Calculated properties

Formula, Symmetry, System, Method, Remark, Atomic p spin population ρp (PAW sphere) [electrons]
alpha-Al₂O₃, -, "silver dopant on an aluminum site (Ag_Al), charge -1, spin 1/2, about C1 symmetry, nucleus: O with 3 Al at 1.83 to 1.97 Å and 1 Ag at 2.17 Å, 2.17 Å from the atom with the most spin", HSE06 hybrid DFT, -, 0.117
monoclinic ZrO₂, P2₁/c, "vanadium dopant on a zirconium site, charge -2, spin 3/2, about C1 symmetry, nucleus: O with 2 Zr at 1.99 to 2.08 Å and 1 V at 2.17 Å, 2.17 Å from the atom with the most spin", HSE06 hybrid DFT, -, -0.005
HfSiO4, I41/amd, "Co on Hf's site, charge -1, spin 2, about C2v symmetry, nucleus: O with 1 Si at 1.62 Å, 1 Hf at 2.10 Å and 1 Co at 2.12 Å, 2.12 Å from the atom with the most spin, mean of 2 alike", HSE06 hybrid DFT, -, 0.107
monoclinic HfO2, P21/c, "Sr on Hf's site next to interstitial Cu, charge +2, spin 1/2, about C1 symmetry, nucleus: O with 1 O at 2.09 Å and 4 Hf at 2.15 to 2.45 Å, 2.09 Å from the atom with the most spin", HSE06 hybrid DFT, -, 0.340
rutile GeO2, P42/mnm, "Si on Ge's site next to a vacancy of O, charge +1, spin 1/2, about C2v symmetry, nucleus: O with 3 Ge at 1.87 to 1.93 Å, 1.87 Å from the atom with the most spin", HSE06 hybrid DFT, this charge is never the stable one, 0.070